Computed values

PBEsol+DMFT predicts that a Ni_Ag center in alpha′-Ag3In (Pm-3m, No. 221) (8.33% Ni doping) has a maximum long-time d-shell magnetic moment in the paramagnetic phase of 0.138 μ_B and a highest instantaneous on-site magnetic moment of the d electrons of 0.969 μ_B.

N12 gives a (11-20) film of Y2CuAs2 (about 8 Å thick (on the ordered crystal's own axes), with Ag for the outermost Cu) a near-Fermi-level density of states (DOS, window half-width ≈ 0.2 eV) of 0.494 states/eV per atom.

rVV10 gives a neutral Va_Se center (next to 1 Ta and 2 W) in TaW2S4Se2 (Cm, No. 8) (27-atom supercell, referenced to the pure elements) an energy of formation of 2.68 eV.

r2SCAN meta-GGA predicts that a Ti_V center in VWMoRu (F-43m, No. 216) (1 in every 8 substituted) has a lattice parameter a of 6.166 Å, a ⟨d_NN⟩ (dopant site, 8-fold coordination) of 2.681 Å and a change in average atomic volume of 0.439 %.

r2SCAN meta-GGA predicts that a (0001) slab of Ni3Cu2Al (P-3m1, No. 164) (12.3 Å slab) has a vacuum work function of 4.94 eV.

HSE06 hybrid DFT gives a (101) slab of PdSe (P42/mmc, No. 131) (6.3 Å slab) (remark: doubtful: it includes the strain energy of another functional's geometry) a specific surface energy of 0.53 J m⁻².

DFT (PBEsol) predicts that Sn substituting for Si in ScPdSi (Pnma) (1 in 8) has a near-Fermi-level density of states (DOS, window half-width ≈ 0.4 eV) of 0.600 states/eV per atom.

PET-OMat-S (machine-learned potential) gives a neutral H interstitial in Hf2ZrInC (P4/mmm) (30-atom cell, from the pure elements) an energy of formation of -0.07 eV.

r2SCAN meta-GGA predicts that TaTi3Rh4Cu16 (P-43m, No. 215) has a ΔE_f of -0.18 eV/atom.

v2-sregTM gives a (100) slab of Ag4In5 (C2/m, No. 12) (5.0 Å slab) a vacuum work function of 4.10 eV.

DFT (PBEsol) predicts that a neutral Va_Cu center (14-fold site) in Ti4TaRu3Cu2 (Cm, No. 8) (30-atom supercell, referenced to the pure elements) has an energy of formation of 0.91 eV.

DFT (PBEsol) predicts that Sr2Au3Al (Pmm2, No. 25) has a near-Fermi-level density of states (DOS, window half-width ≈ 0.4 eV) of 0.533 states/eV per atom, a Hill-averaged shear modulus G_H of 18.43 GPa, a VRH Young's modulus of 49.75 GPa, a Poisson's ratio from the Hill-averaged bulk and shear moduli of 0.349, a polycrystalline P-wave velocity of 2.988 km/s and a transverse sound velocity v_t of the polycrystalline aggregate of 1.438 km/s.